{"formula": "4H-SiC(000-1) with all other sites capped by H", "case": "reaction SiH3Cl(g) → SiH3* + Cl* (dissociative adsorption) at two neighbouring top atoms (bare C and bare C), surface supercell of 0.98 nm²", "xc": "transition-state theory on rev-vdW-DF2//r2SCAN+rVV10", "remark": "r2SCAN+rVV10 missed its lab check on barriers; a spin crossing wasn't calculated; its electronic state is in doubt", "log10 of the rate of crossing the barrier in s⁻¹ (from the gas at 1 Torr, per free site, 1100 °C)": 1.8, "log10 of the rate of crossing the barrier in s⁻¹ (from the gas at 1 Torr, per free site, 1350 °C)": 2.0, "log10 of the rate of crossing the barrier in s⁻¹ (from the gas at 1 Torr, per free site, 1600 °C)": 2.2}
{"formula": "clean Si(001)-(2×1) capped with a single atomic layer of Ge", "case": "reaction Si2H6(g) → SiH3* + SiH3* (dissociative adsorption; the two halves go to neighbouring atoms of two dimers in one row) at whichever two nearby dimer atoms give the lowest path (bare Ge and bare Ge), surface supercell of 2.36 nm²", "xc": "transition-state theory on RPBE//r2SCAN+rVV10", "remark": "r2SCAN+rVV10 missed its lab check on barriers; a lower path may exist", "log10 of the rate of crossing the barrier in s⁻¹ (from the gas at 1 Torr, per free site, 400 °C)": -7.1, "log10 of the rate of crossing the barrier in s⁻¹ (from the gas at 1 Torr, per free site, 600 °C)": -5.1, "log10 of the rate of crossing the barrier in s⁻¹ (from the gas at 1 Torr, per free site, 800 °C)": -3.8, "log10 of the rate of crossing the barrier in s⁻¹ (from the gas at 1 Torr, per free site, 1000 °C)": -2.9}
{"formula": "fluorinated α-Al2O3(0001) with 10.2 F/nm²", "case": "ligand transfer F* + SiCl4 → Cl* + SiFCl3, which hands Cl to a top Al atom (originally bonded to 2 O and 2 F), cell area 1.37 nm²", "xc": "transition-state theory on r2SCAN+rVV10", "remark": "this method missed its lab check on barriers; the starting site has a lower form", "log10 of the rate of crossing the barrier in s⁻¹ (from the gas at 1 Torr, per free site, 150 °C)": -1.1, "log10 of the rate of crossing the barrier in s⁻¹ (from the gas at 1 Torr, per free site, 250 °C)": -0.7, "log10 of the rate of crossing the barrier in s⁻¹ (from the gas at 1 Torr, per free site, 350 °C)": -0.4, "log10 of the rate constant of crossing the barrier in s⁻¹ (from the adsorbed state, 150 °C)": 6.1, "log10 of the rate constant of crossing the barrier in s⁻¹ (from the adsorbed state, 250 °C)": 7.2, "log10 of the rate constant of crossing the barrier in s⁻¹ (from the adsorbed state, 350 °C)": 7.9}
{"formula": "clean AlN(11-20)", "case": "reaction SiH4(g) → SiH3* + H* (dissociative adsorption; SiH3 goes to the N atom and H to the Al atom) at two bonded surface atoms (bare Al and bare N), 1.07 nm² cell", "xc": "transition-state theory on r2SCAN+rVV10", "remark": "this method missed its lab check on barriers", "log10 of the rate of crossing the barrier in s⁻¹ (from the gas at 1 Torr, per free site, 1100 °C)": 4.6, "log10 of the rate of crossing the barrier in s⁻¹ (from the gas at 1 Torr, per free site, 1350 °C)": 4.3, "log10 of the rate of crossing the barrier in s⁻¹ (from the gas at 1 Torr, per free site, 1600 °C)": 4.1, "log10 of the rate constant of crossing the barrier in s⁻¹ (from the adsorbed state, 1100 °C)": 12.5, "log10 of the rate constant of crossing the barrier in s⁻¹ (from the adsorbed state, 1350 °C)": 12.5, "log10 of the rate constant of crossing the barrier in s⁻¹ (from the adsorbed state, 1600 °C)": 12.5}